{"compound": "non-crystalline In–Ga–Zn oxide with [In]:[Ga]:[Zn] = 1:1:2", "system": "In atom (bonded to 4 O and 1 H; to 5 O without the defect; 1.90 Å from the defect) at an O vacancy holding one H (charge +1; as H on metal; the missing O was bonded to 1 In and 3 Zn; nearest metals Zn at 1.8 Å, In at 2.1 Å, Zn at 2.3 Å, Zn at 2.5 Å and Zn at 3.6 Å)", "method": "LAK on r2SCAN geometries", "remark": "such values missed their lab check, which had only other elements; a learned potential made the glass", "¹¹⁵In quadrupolar coupling constant C_Q [MHz]": 171}
{"compound": "diamond cubic Si", "space_group": "Fd-3m", "system": "interstitial Ge, charge +1, spin 1/2, about C3v symmetry", "method": "PBEsol on HSE06 geometries", "remark": "this charge is never the stable one; probably depends on the cell's size", "spin population summed over all Ge atoms [electrons]": 0.11, "spin population summed over all Si atoms [electrons]": 0.89}
{"compound": "baddeleyite (zirconium oxide)", "system": "nitrogen interstitial defect, charge 0, spin 1/2, about C1 symmetry, nucleus: Zr with 7 O at 2.05 to 2.35 Å and 1 N at 2.74 Å, 2.74 Å from the atom with the most spin", "method": "r2SCAN on HSE06 geometries", "remark": "this charge is never the stable one; the isotropic part lacks core polarization; in a test radical the isotropic part was over 25% off the all-electron value", "⁹¹Zr anisotropic hyperfine coupling constant b (A∥ = a + 2b) [MHz]": -0.63}
{"compound": "initially bare wurtzite ZnO(10-10), after replacing 6.0 O per nm² by 2 Br each", "system": "reaction O(surface) + 2 HBr(g) → 2 Br(surface) + H2O(g), 1.34 nm² cell", "method": "rev-vdW-DF2//r2SCAN+rVV10", "remark": "not checked against measurements", "mean ΔE_rxn from zero up to this coverage [eV]": -2.04, "ΔE_r averaged over the coverage interval starting at 4.5 nm⁻² and ending at this coverage [eV]": -1.27}
{"compound": "gas-phase reaction SnI3 → SnI2 + I", "method": "a collision-limit estimate on r2SCAN-D4//PBE0-D3(BJ)", "remark": "not checked against measurements", "maximum possible log10 k∞ at 200 °C, k∞ in s⁻¹": 3.6, "maximum possible log10 k∞ at 300 °C, k∞ in s⁻¹": 5.8, "maximum possible log10 k∞ at 400 °C, k∞ in s⁻¹": 7.4}
{"compound": "one oxygen atom incorporated on the cobalt sublattice of CoSi at 0.1 Å below the Co/Si-terminated (100) face", "system": "optimized geometry has O off its nominal site", "method": "BEEF-vdW on rescaled rev-vdW-DF2 geometries", "remark": "the same calculation in rev-vdW-DF2 missed its lab check on pure metals", "E_seg (vs. equivalent site 4.3 Å deep, negative when this site is preferred) [eV]": -3.24}
{"compound": "hexagonal germanium oxide", "system": "boron on the germanium site, charge +1, spin 1, about C1 symmetry, nucleus: O with 1 B at 1.56 Å and 1 Ge at 1.90 Å, with the most spin", "method": "r2SCAN on HSE06 geometries", "remark": "a lower, rearranged state exists; in a test radical the isotropic part was over 25% off the all-electron value", "¹⁷O isotropic hyperfine coupling constant [MHz]": -47.2, "A_dip(¹⁷O) (A∥ = A_iso + 2A_dip) [MHz]": -57.2}
{"compound": "the transition state of the gas-phase ligand exchange WOF4 + SiH2Cl2 → WOClF3 + SiH2ClF", "system": "singlet path", "method": "ωB97X-D3(BJ)", "imaginary frequency magnitude [cm⁻¹]": 162, "Σq_Hirshfeld (atoms of reactant 1) [e]": -0.05}
{"compound": "gas-phase reaction Fe(CO)4(N2) → Fe(CO)4 + N2", "method": "a collision-limit estimate on CCSD(T)//PBE0-D3(BJ)", "remark": "not checked against measurements; a ground state's spin is unsure; the program warned about an electronic state; a large T1 diagnostic", "maximum possible log10 k∞ at 200 °C, k∞ in s⁻¹": 9.7, "maximum possible log10 k∞ at 300 °C, k∞ in s⁻¹": 11.2, "maximum possible log10 k∞ at 400 °C, k∞ in s⁻¹": 12.3}
{"compound": "reaction Ti(N(CH3)2)* → Ti* + N(CH3)2* on Si-terminated C49-TiSi2(021) (axes a < c < b)", "method": "harmonic transition-state theory on r2SCAN+rVV10//rev-vdW-DF2", "remark": "the same calculation in rev-vdW-DF2 missed its lab check on barriers", "log₁₀ of the forward rate constant k_f (s⁻¹) at 200 °C": -3.1, "log₁₀ of the forward rate constant k_f (s⁻¹) at 300 °C": -0.5, "log₁₀ of the forward rate constant k_f (s⁻¹) at 400 °C": 1.2, "common logarithm of the rate constant of the back reaction in s⁻¹ per site, at 300 °C and unit coverages": 3.5}
{"compound": "rupture of the Si–O bond of Si(SiH₃)₃-OH, a molecular model of silicon, by HF in aqueous medium", "system": "3 added explicit waters, c(etchant) = 1 mol/L, along the associative path", "method": "PBE0-D3(BJ)/SMD//B3LYP-D4", "remark": "this method missed its lab check; the change with temperature is unreliable", "per-bond log10 TST rate (rate in s⁻¹) for 1 M etchant at T = 80 °C": 1.0}
{"compound": "wurtzite Al0.75Sc0.25N with Ca on 8.33% of the cation sites and Zr on 8.33% of the cation sites", "system": "stress-free, one quasi-random Al28Sc12Zr4Ca4N48 cell", "method": "PBEsol", "remark": "the same calculation in r2SCAN+rVV10 missed its lab check", "k_t² [%]": 26.4}
{"compound": "alpha-quartz silicon(IV) oxide", "system": "fluorine interstitial defect", "method": "HSE06", "remark": "a lower state may be missing; the guest may have taken a host atom's site; this method missed its lab check", "upper limit of the stable charge-state range [e]": 1}
{"compound": "zinc blende SiGe", "space_group": "F-43m, #216", "system": "fluorine interstitial defect, an ordered alloy, charge +1, atom: F with 1 Si at 1.69 Å and 1 Ge at 1.97 Å, part of the defect", "method": "HSE06 ΔSCF on r2SCAN geometries", "remark": "such values missed their lab check, which had only other elements; metastable, as the same atoms form a lower defect; one k-point can split like atoms by about 0.3 eV", "F 1s core-level binding energy shift relative to interstitial F in charge state -1 [eV]": 3.54}
{"compound": "breakdown of CH₃NH₂ already adsorbed on ruthenium (10-11) into CH₃* and NH₂*", "method": "rev-vdW-DF2", "C–N distance in the transition state, breaking bond [Å]": 1.92, "magnitude of the TS imaginary frequency with the slab atoms held fixed [cm⁻¹]": 717, "net QTAIM charge on the adsorbate in the transition state [e]": -0.06, "ZPE correction to the forward barrier [eV]": -0.14}
{"compound": "shorted capacitor of polar (Pca21) Hf0.5Zr0.5O2 (001) on W(110) and under Mo(110)", "system": "8 cation planes thick, ordered alloy, bcc W and bcc Mo strained to fit the film, abrupt single-domain model, polarization counted from cubic fluorite, polarized away from the top interface, at the interface that the polarization points toward", "method": "r2SCAN+rVV10", "remark": "not checked against measurements", "interlayer spacing between the last cation layer of the film and the first electrode layer [Å]": 2.56, "first-layer buckling of the electrode [Å]": 0.34, "Bader charge per unit area of the electrode half nearer the interface [e/nm²]": -0.08, "mean QTAIM charge of the outermost O atoms in the film [e]": -1.26, "max. height of film O above the film's terminating cation layer [Å]": 0.91}
{"compound": "breakdown of CC(O)C(O)O already adsorbed on copper (111) into CCO* and CO₂*", "method": "RPBE//rev-vdW-DF2", "E_a from the adsorbed reactant [eV]": 0.06}
{"compound": "rhodium aluminide", "space_group": "Pm-3m, #221", "system": "manganese on an aluminum site at an antiphase domain boundary lying on (110), 1/2[1-11] translation, with the structure then moved off ideal parallel to the fault plane", "method": "r2SCAN", "remark": "not checked against measurements", "segregation energy at the site closest to the fault plane (negative = bound) [eV]": 0.263, "ΔE_seg (most favorable site near the fault, negative = segregation favored) [eV]": 0.174}
{"compound": "c-indium sesquioxide", "system": "iron interstitial defect, defect conc. 1E20/cm3, q = +2, 4 unpaired e⁻, excl. free-carrier scattering", "method": "HSE06 (partly with r2SCAN force constants) + T-matrix and Boltzmann transport", "remark": "the same calculation in r2SCAN missed its lab check on dopants that give free carriers; the defect's scattering is probably a little low; leaves out scattering by the defect's spin or reorientation; may not be converged in the phonon mesh; rough, as an atom is too loosely held to be harmonic; rough, as it relaxed to another structure than r2SCAN's; that move may be an artifact of one k-point", "phonon heat conductivity at a temperature of 200 K [W/mK]": 9.48, "phonon heat conductivity at a temperature of 400 K [W/mK]": 5.78, "phonon heat conductivity at a temperature of 600 K [W/mK]": 4.42}
{"compound": "non-crystalline In–Ga–Zn oxide with [In]:[Ga]:[Zn] = 4:2:3", "system": "Zn atom (bonded to 4 O; 3.29 Å from the defect) at an O vacancy (charge 0; the missing O was bonded to 1 In and 2 Ga; nearest metals Ga at 1.5 Å, In at 1.7 Å, Ga at 2.9 Å, In at 3.0 Å and Zn at 3.2 Å)", "method": "HSE06 on r2SCAN geometries", "remark": "such values missed their lab check; a learned potential made the glass", "C_Q (e²qQ/h) of ⁶⁷Zn [MHz]": -31.3}
{"compound": "reaction Sc(MeCp)3(g) + 3/2 [AlI3]2(g) + 3 H2(g) → Al3Sc(s) + 3 cyclo[C(CH2)CHCHCHCH](g) + 9 HI(g)", "method": "r2SCAN+rVV10//rev-vdW-DF2", "remark": "this method missed its lab check, putting depositions too far uphill", "reaction energy (electronic) [eV]": 16.32, "reaction free energy at 200 °C with each gas at 1 bar [eV]": 10.95, "reaction free energy at 300 °C with each gas at 1 bar [eV]": 10.00, "reaction free energy at 400 °C with each gas at 1 bar [eV]": 9.05}
{"compound": "dissociative attachment process e + GeCl₃(OSiH₃) → Cl + GeCl₂(OSiH₃)⁻ in the gas phase", "method": "PBE0-D3(BJ)//ωB97X-D3(BJ)", "remark": "not checked against measurements", "0 K thermochemical limit for the reaction [eV]": 0.19}
{"compound": "gaseous Ru(OMe)2⁺", "system": "doublet, cation of: dimethoxoruthenium", "method": "PBE0-D3(BJ)//ωB97X-D3(BJ)", "remark": "a ground state's spin is unsure", "E_elec(S = 3/2) − E_elec(S = 1/2) [eV]": 0.04}
{"compound": "noncentrosymmetric orthorhombic Pca2₁ polymorph of Hf₀.₅Zr₀.₅O₂", "system": "(111)-oriented film at -2% biaxial strain, single Hf₁₆Zr₁₆O₆₄ special quasirandom structure", "method": "PBEsol", "remark": "not checked against measurements", "mean strain-clamped static permittivity, electronic plus ionic": 23.0, "clamped out-of-plane dielectric constant of the film (static)": 24.4, "⟨ε_∞⟩": 5.34, "static relative permittivity ε_r along the long axis a at constant strain": 20.1, "strain-clamped static dielectric constant ε_bb": 25.0, "ε_c at fixed strain (static, polar axis)": 23.8}